First-principles data

formula & symmetry & system & method & calculated band-gap energy [eV] & expt. \\
\hline
GeIn$_{2}$Te$_{4}$ & R$\bar{3}$m & 2D form, 2 layers & r2SCAN+rVV10 & 0.00 & - \\
ordered Rb$_{0.5}$K$_{0.5}$H & R$\bar{3}$m & (11$\bar{2}$0) facet, 4.1 Å film & HSE06+D3(BJ) & 3.29 & - \\
In3Sn & Cm & (010) surface, 5.5 Å film & GGA-PBE & 0.00 & bulk In3Sn (I4/mmm): band gap 0 eV (a metal, no gap) \\
CGeSi$_{2}$ & Pmn2$_{1}$ & (100) facet, 6.8 Å film & GGA-PBE & 0.36 & - \\